{"formula": "triclinic C32H28MnO10", "sg": "P-1, no. 2", "xc": "r2SCAN+rVV10", "valence-band separation Ev1 − Ev2 within the VBM spin channel [eV]": 0.32}
{"formula": "monoclinic FeMg3Si2O8", "sg": "P21/c, no. 14", "xc": "r2SCAN+U", "valence-band separation Ev1 − Ev2 within the VBM spin channel [eV]": 0.00, "absolute VBM↑–VBM↓ separation [eV]": 0.76}
{"formula": "rhombohedral MnNa2GeCl6", "sg": "R3, no. 146", "xc": "r2SCAN+U", "valence-band separation Ev1 − Ev2 within the VBM spin channel [eV]": 0.19}
{"formula": "Na2Co2(C2O4)3·2H2O", "sg": "P21/c", "xc": "r2SCAN+U+rVV10", "valence-band separation Ev1 − Ev2 within the VBM spin channel [eV]": 0.00}